First-principles data

orthorhombic GeBr2 in P2_12_12_1 was studied in HSE06, where its calculated Eg equals 2.27 eV.

rhombohedral CdMg2S2Se in R3m (under 2 GPa) was studied in GW (G0W0 from r2SCAN), where its calculated Eg equals 3.09 eV.